We ran r²SCAN+SOC on Ag4SbBi [F-43m, no. 216] and found that its average volume per atom is 21 Å³/atom.
When NOIF4 [I4cm] (at 1 GPa) is calculated with DD-PBE0, the calculated minimum direct energy gap is 2.451 eV.
When Cs2PdS2 [Cmc2_1, no. 36] is calculated with DFT-r2SCAN, the ρ is 4.774 g/cc, the average nearest-neighbor distance is 2.835 Å, the cell parameter a is 3.716 Å, the lattice parameter b is 12.73 Å, the length of lattice vector c is 12.84 Å and the mean first-shell distance at the Cs site is 3.831 Å.
When Hf5Al4 [P6_3/mcm, no. 193] is calculated with r²SCAN+D3(BJ)-ATM, the heat of formation is -0.4 eV/atom.